Formula & Space group & Case & Method & Result \\
\hline
GaZn2Ge & R3m & on the lattice of GaAl2Ge & DFT-PBEsol & basal-plane ρλ 9.190 10⁻¹⁶ Ω m²; ρλ along the c-axis 5.961 10⁻¹⁶ Ω m² \\
PtAu$_2$ & No. 139 & - & DFT-PBEsol & basal-plane ρλ 7.925 10⁻¹⁶ Ω m²; ρλ along the c-axis 11.03 10⁻¹⁶ Ω m² \\
BaLaAg$_2$Sn$_2$ & No. 164 & - & DFT-PBEsol & basal-plane ρλ 28.32 10⁻¹⁶ Ω m²; ρλ along the c-axis 53.12 10⁻¹⁶ Ω m²; isotropic Poisson ratio (VRH) 0.257; longitudinal wave velocity of the polycrystalline aggregate 3.504 km/s; polycrystalline transverse sound velocity 2.004 km/s; Debye temperature (elastic) 218.0 K \\
CaAg$_3$B & No. 187 & - & DFT-PBEsol & basal-plane ρλ 19.98 10⁻¹⁶ Ω m²; ρλ along the c-axis 7.310 10⁻¹⁶ Ω m²; isotropic Poisson ratio (VRH) 0.370; longitudinal wave velocity of the polycrystalline aggregate 4.013 km/s; polycrystalline transverse sound velocity 1.824 km/s; Debye temperature (elastic) 234.5 K \\
BaCu$_2$Ga & No. 166 & - & DFT-PBEsol & basal-plane ρλ 10.89 10⁻¹⁶ Ω m²; ρλ along the c-axis 36.67 10⁻¹⁶ Ω m² \\
In (indium) & No. 139 & uniaxial strain ε = +1% along [001] & BLYP & basal-plane ρλ 8.824 10⁻¹⁶ Ω m²; ρλ along the c-axis 9.164 10⁻¹⁶ Ω m² \\
RhAl (rhodium aluminide) & No. 123 & - & DFT (LDA) & basal-plane ρλ 16.75 10⁻¹⁶ Ω m²; ρλ along the c-axis 16.15 10⁻¹⁶ Ω m² \\
TaAuPtNi & No. 119 & - & DFT-r2SCAN & basal-plane ρλ 12.22 10⁻¹⁶ Ω m²; ρλ along the c-axis 29.91 10⁻¹⁶ Ω m² \\
Ti$_2$HfZn & No. 139 & - & DFT-r2SCAN & basal-plane ρλ 18.07 10⁻¹⁶ Ω m²; ρλ along the c-axis 23.75 10⁻¹⁶ Ω m² \\
tetragonal germanium phosphide & - & - & DFT-r2SCAN & basal-plane ρλ 7.961 10⁻¹⁶ Ω m²; ρλ along the c-axis 66.61 10⁻¹⁶ Ω m² \\
RuCuGa$_2$ & No. 123 & keeping the RuIrGa$_2$ lattice & DFT-PBEsol & basal-plane ρλ 8.376 10⁻¹⁶ Ω m²; ρλ along the c-axis 12.25 10⁻¹⁶ Ω m² \\
HfScCu & No. 107 & - & DFT-r2SCAN & basal-plane ρλ 8.377 10⁻¹⁶ Ω m²; ρλ along the c-axis 18.52 10⁻¹⁶ Ω m² \\
BaSrPdGa & R3m & - & DFT-PBEsol & basal-plane ρλ 15.74 10⁻¹⁶ Ω m²; isotropic Poisson ratio (VRH) 0.404; longitudinal wave velocity of the polycrystalline aggregate 2.297 km/s; polycrystalline transverse sound velocity 0.921 km/s; Debye temperature (elastic) 95.13 K \\
TiMoZn$_4$ & No. 123 & - & DFT-PBEsol & basal-plane ρλ 10.94 10⁻¹⁶ Ω m²; ρλ along the c-axis 22.75 10⁻¹⁶ Ω m²; isotropic Poisson ratio (VRH) 0.337; longitudinal wave velocity of the polycrystalline aggregate 5.036 km/s; polycrystalline transverse sound velocity 2.495 km/s; Debye temperature (elastic) 344.5 K \\
Ti3Mo2Ni & P4/mmm & - & DFT-PBEsol & basal-plane ρλ 6.274 10⁻¹⁶ Ω m²; ρλ along the c-axis 12.11 10⁻¹⁶ Ω m²; isotropic Poisson ratio (VRH) 0.403; longitudinal wave velocity of the polycrystalline aggregate 5.545 km/s; polycrystalline transverse sound velocity 2.239 km/s; Debye temperature (elastic) 308.8 K \\
SiW & No. 129 & - & DFT-PBEsol & basal-plane ρλ 26.17 10⁻¹⁶ Ω m²; ρλ along the c-axis 25.12 10⁻¹⁶ Ω m² \\